Simulation summary

Σ5 (210)[001] symmetric tilt grain boundary in L12 Al3Sc by GGA-PBEsol (remark: not checked against measurements) => grain boundary energy per unit area 0.964 J m-2